Simulation summary

WC gives Ta3VC4 (Pm-3m) (on the lattice of Hf3VC4) (remark: doubtful) a highest spin moment of any atom of 0.000 μB.
DFT-PBE gives a nanosheet of bismuth triselenide (Bi2Se3) an ionization potential of 6.0 eV.
DFT-PBEsol gives NaMoO3 (R-3c, No. 167) (started as R-3c) a density of states N(E) averaged over approximately EF ± 0.2 eV of 0.215 states/eV per atom.
mBJ predicts that lithium bismuthate (LiBiO3) (C2/m, No. 12) has a calculated bandgap energy of 2.2 eV. Experiment gives LiBiO3 (Pccn) an optical gap of 1.7 eV (diffuse reflectance).
PET-OMat-S (machine-learned potential) gives Mn3Fe5 (Cmm2) a GH of 73.17 GPa, a Young's modulus (Voigt–Reuss–Hill average) of 190.2 GPa, a Poisson's ratio νH in the Hill approximation of 0.300, a polycrystalline P-wave velocity of 5.591 km/s, an isotropic aggregate VS of 2.990 km/s and a θD from elastic constants of 443.6 K.
DFT-PBEsol gives Y2In3AlN6 (Pmm2) (at 4 GPa) a cell parameter a of 3.256 Å, a cell length b of 4.653 Å, a c of 9.759 Å, a ρ of 7.112 g cm⁻³ and an average nearest-neighbour interatomic distance of 2.255 Å.
DFT-PBEsol gives Li2ZnTiH8 (P-1, No. 2) (+1.5% uniaxial strain along [001]) a mh* (harmonic average over directions) of 1.182 m₀, an E_strain of 0.014 meV/atom and a uniaxial normal stress (compression negative) of 0.310 GPa.
DFT-PBEsol gives YScSi2O7 (C2, No. 5) (remark: without LO-TO splitting) an ω_max(Γ) of 1042 cm-1.
PBE+D3 gives InGa2P3 (I-4m2, No. 119) (+0.75% biaxial strain in the (110) plane) a calculated minimum direct energy gap of 1.296 eV.
PET-OMat-S (machine-learned potential) predicts that ordered GaSe0.25S0.75 (Pm, No. 6) (remark: without LO-TO splitting) has an ω_max(Γ) of 358 cm-1.
DFT-PBE predicts that ordered Rb0.5K0.5Au3S2 (Cm, No. 8) (-2.25% uniaxial strain along [001]) has a volume per atom of 29 A^3/atom.
PET-OMat-S (machine-learned potential) predicts that La3In4Cl (I4/mcm) (-3% biaxial strain in the (100) plane) has an E_strain of 19.05 meV/atom and a mean in-plane stress σ∥ (positive = tensile) of -3.765 GPa.
DFT (LDA) predicts that TiN (Fm-3m) (on the lattice of HfN) has a single-crystal elastic constant C44 of 140.6 GPa, a Poisson's ratio νH in the Hill approximation of 0.142, a polycrystalline P-wave velocity of 7.617 km/s, an isotropic aggregate VS of 4.920 km/s and a θD from elastic constants of 720.1 K. When unstrained TiN (Fm-3m) is measured, the Poisson's ratio is 0.25, the longitudinal speed of sound is 9.4 km/s (Brillouin scattering), the transverse speed of sound is 5.72 km/s (Brillouin scattering) and the Debye temperature is 650 K. When unstrained TiN (cubic, Fm-3m) is measured, the C44 is 170 GPa.
PBE+U gives NaTm4CrO8 (Cmmm) an E_form of -3.1 eV per atom.
DFT-PBE predicts that NbBiI (P3m1, No. 156) has a density of states N(E) averaged over approximately EF ± 0.2 eV of 1.052 states/eV per atom and a mean Fermi velocity ⟨vF⟩ of 2.799 10⁵ m/s.
DFT-PBE predicts that ordered Mg0.5Zn0.5O (P3m1, No. 156) (-1.5% uniaxial strain along [1-100]) has a volume per atom of 12 A^3/atom.
Tersoff (force field) predicts that ordered Si0.5Ge0.5 (P-6m2, No. 187) has a bulk elastic modulus of 86 GPa.
HSE06@PBE predicts that PbSrZrSnO6 (P4/mmm, No. 123) (at 7.5 GPa) has a calculated minimum direct energy gap of 4.482 eV.
PBE+D3(BJ) gives ordered W0.25Mo0.75S1.5Se0.5 (P-6m2, No. 187) (+1.5% uniaxial strain along [11-20]) a volume per atom of 18 A^3/atom.
DFT-PBEsol gives ordered Na0.5Li0.5NbO3 (R3, No. 146) (at 4.5 GPa) a cell parameter a of 5.266 Å, a c of 13.64 Å, a ρ of 4.739 g cm⁻³, an average nearest-neighbour interatomic distance of 1.944 Å, a minimum first-shell distance around Nb of 1.879 Å and a longest center-to-vertex distance in the Nb coordination polyhedron of 2.087 Å.
DFT-PBE predicts that Sb3AlN3As (P3m1, No. 156) (remark: doubtful: it includes the strain energy of another functional's geometry) has an E_form of 0.1 eV per atom.
MACE-MPA-0 (machine-learned potential) predicts that Zn2Ga2Te5 (P-3m1, No. 164) (remark: doubtful: it includes the strain energy of another functional's geometry) has an E_form of -0.2 eV per atom.
DFT-PBEsol predicts that ordered PdSi0.25Ge0.75 (Pm, No. 6) (at 20 GPa) has a volume per atom of 14 A^3/atom.
r²SCAN+rVV10 predicts that ScB3N4 (P-6m2, No. 187) has a density of states N(E) averaged over approximately EF ± 0.2 eV of 0.245 states/eV per atom.